{"compound": "α-quartz SiO2(0001) with 9.7 nm⁻² geminal silanols, after F substitution of 3.5 nm⁻² OH", "system": "reaction OH(surface) + 1/2 F2(g) → F(surface) + 1/2 O2(g) + 1/2 H2(g), cell area 1.44 nm²", "method": "rev-vdW-DF2//r²SCAN+rVV10", "remark": "not checked against measurements", "integral reaction energy at this coverage, averaged from zero coverage [eV]": -0.44}
{"compound": "amorphous HfO2 with an initial OH coverage of 6.7 nm⁻², after substitution of 6.7 OH/nm² by F", "system": "reaction OH(surface) + HF(g) → F(surface) + H2O(g), cell area 1.20 nm²", "method": "(RPA+rSE)@PBEsol//r²SCAN+rVV10", "remark": "not checked against measurements; a rebuilt layer, which a real surface needn't reach; one patch of a glass that a learned potential made; rSE may overbind here", "integral reaction energy at this coverage, averaged from zero coverage [eV]": -0.39}